Computed values

harmonic transition-state theory on rev-vdW-DF2 run on bimolecular surface reaction of RhCl(CO)2 and AlH2 adsorbates to Rh(CO)2 and AlH2Cl adsorbates on the (111) face of rhodium (remark: this method missed its lab check on barriers; a bond is so stretched that an adsorbate may be little more than its pieces; the barrier may be far too high, as the path may not begin at the reactant's lowest pose; only an estimate, as no saddle converged; further bonds break past the saddle) finished: log10 of the forward rate coefficient in s⁻¹ per surface site at 200 °C, for unit coverages of the reactants = 6.9, log10 of the forward rate coefficient in s⁻¹ per surface site at 300 °C, for unit coverages of the reactants = 7.9, log10 of the forward rate coefficient in s⁻¹ per surface site at 400 °C, for unit coverages of the reactants = 8.6, log10 of the reverse rate coefficient in s⁻¹ per surface site at 300 °C, for unit coverages of the reacting species = 0.5
harmonic transition-state theory on r²SCAN+rVV10//rev-vdW-DF2 run on the reaction BHF2* → BF2* + H* on Mo(321) (remark: the same calculation in rev-vdW-DF2 missed its lab check on barriers) finished: log10 k_fwd (s⁻¹) at 200 °C = 12.5, log10 k_fwd (s⁻¹) at 300 °C = 12.7, log10 k_fwd (s⁻¹) at 400 °C = 12.9, log10 of the reverse rate coefficient in s⁻¹ per surface site at 300 °C, for unit coverages of the reacting species = 9.5, log10 γ at 300 °C, γ = reaction probability per gas-surface collision = 0.0